| compound | symmetry | system | method | remark | O 1s core-level shift relative to the same site in the perfect crystal [eV] | ΔEB(O 1s) relative to the perfect-crystal O site average [eV] |
|---|---|---|---|---|---|---|
| monoclinic InGaZnO4 | #10 | complex formed by a missing indium atom and a missing oxygen atom, Ga and Zn ordered in rows, charge -1, on the O site with 1 Zn at 1.98 Å and 3 In at 2.15 to 2.17 Å and the In site with 6 O at 2.15 to 2.21 Å, atom: O with 1 Zn at 1.88 Å and 2 In at 2.06 Å, 2.4 Å from the defect | PBEsol ΔSCF on r2SCAN geometries | such values missed their lab check | -1.34 | -1.57 |